First-principles data

RPBE run on GeSb2S4, sheet (remark: doubtful) finished: electron affinity χ = 4.74 eV